Computed values

optB86b-vdW gives rhombohedral S (R-3) a vL of 3.36 km/s, a transverse sound velocity of 2.03 km/s and a Debye temperature of 228 K. Experiment gives S (α, orthorhombic, Fddd) a Debye temperature of 527 K (298 K).